Compound, Space group, Case, Functional, Remark, E_vac − E_F [eV]
AlPt4Sc2Si, Amm2, "(010) face, 7.1 Å slab", r2SCAN, -, 4.00
Ni7Mo6, R-3m, "(10-11) face, 4.0 Å slab", LDA, -, 4.23
CuAuSr2, P21/m, "(010) face, 6.7 Å slab", r2SCAN, -, 2.77
Al5Fe2Ti, I4/mmm, "(100) face, 7.8 Å slab", HSE06, -, 4.37
Hf3SnSe6Te2, -, "As substituting for Te (next to 3 Hf) in a sheet, 1 in 6", GAM, doubtful, 5.39
CsF2, -, "(001) film, about 11 Å thick, with Cl for the outermost F", r2SCAN, -, 6.49
Sc2O, -, "slab model of the (101) surface, thickness t ≈ 12 Å", MS-B86bl, -, 2.91
AlAgSr2, P21/m, "(010) face, 7.0 Å slab", HSE06, -, 2.84
ZnNi2Mn, I4/mmm, "(100) face, 7.5 Å slab", HLE17, -, 4.64
AgRhSr4, C2/c, "(110) face, 14.3 Å slab", HSE06, -, 2.73
MgIrZn, -, "(110) film, about 9 Å thick, with Al for the outermost Mg", HISS+SOC, -, 4.74
Mg2PtSn, P63/mmc, "(0001) surface, 12.6 Å film", HSE06, doubtful, 2.64
ZrCo4Ge6, I-42m, "(100) surface, 9.2 Å film", PBEsol, -, 4.55
CuPt5, C2/m, "(100) face, 11.6 Å slab", r2SCAN, -, 5.78
MoV3, -, "slab model of the (100) surface, slab thickness ca. 9 Å, Miller indices {100} in the underlying cubic lattice, Cr substitution at the outermost V positions", PBEsol, -, 3.82
Zr4Mg5, I4/mmm, "(100) face, 9.8 Å slab", rMS-RPBEl, -, 3.13
MnS2, -, "Fe_Mn defect in a sheet, x_Fe = 14.3%", r2SCAN+rVV10, -, 5.99
ZnAu4LaMg2, R-3m, "(11-20) face, 6.8 Å slab", HSE06, -, 3.86
Ru2BaGe2, Fddd, "(100) face, 9.5 Å slab", PBEsol, -, 3.85
Y2CuAl3, P63/mmc, "(10-10) surface, 14.3 Å film", BEEF-vdW, -, 3.42
FeMn4Ti5, P4/mmm, "(101) face, 8.6 Å slab", r2SCAN, doubtful, 3.61
In3Ir, Pnma, "(010) face, 12.5 Å slab", PBEsol, -, 3.96
MgRh2Zn3, P21/m, "(010) surface, 8.1 Å film", mBEEF, -, 4.35
SnNiCuAg, Ama2, "(010) face, 13.4 Å slab", r2SCAN+rVV10, -, 4.51